| Compound | Symmetry | experimental value | Functional | Formation energy [eV atom⁻¹] |
|---|---|---|---|---|
| SrSO4 | I-42m | SrSO4 (Pnma): formation enthalpy = -1444.7 kJ/mol (298 K) | DFT (r2SCAN) | -2.40 |
| tetragonal In5Th3Po2 | #139 | - | DFT (r2SCAN) | -0.66 |
| tetragonal Ni2Lu5Sb | #140 | - | DFT (r2SCAN) | -0.56 |
| hexagonal Zn3LaP3 | #194 | - | r²SCAN+rVV10 | -0.74 |
| monoclinic InRh3Ba2 | #8 | - | DFT (r2SCAN) | -0.32 |
| rhombohedral tantalum carbosulfide (Ta2CS2) | #160 | - | r²SCAN+rVV10 | -0.83 |
| trigonal CdPb2F6 | #164 | - | DFT (r2SCAN) | -2.52 |
| trigonal AlLiK2Cl6 | #164 | - | r²SCAN+rVV10 | -2.12 |